Calculated properties

α-cristobalite SiO2(101) with 4.9 single silanols per nm², band of the symmetric C-H stretch of CH3 bonded to C (4 modes per cell) at the reacting site after the step O-SiMe3* + [AlMe2(OiPr)]2 → O-Al2Me3(OiPr)2* + SiMe4 (earlier: SiMe3(NMe2) binds at O-H and loses NMe2 as HNMe2), 1.6 nm² cell by rev-vdW-DF2 (remark: not checked against measurements; the product may have lower forms) → IR intensity per cell from the dynamic dipole normal to the surface 16 km/mol